Simulation summary

Ir$_{3}$MoTa$_{2}$ (space group Pmc2$_{1}$)
functional: r²SCAN
volume: 16 Å³/atom

CuPt$_{2}$Y (space group I4/mmm)
functional: r²SCAN
volume: 17 Å³/atom

Lu$_{2}$KRbP$_{2}$O (space group I4mm)
functional: MACE-MPA-0 (machine-learned potential)
volume: 24 Å³/atom

In$_{3}$Ti$_{4}$ (space group P6$_{3}$/m)
functional: PET-OMat-S (machine-learned potential)
volume: 19 Å³/atom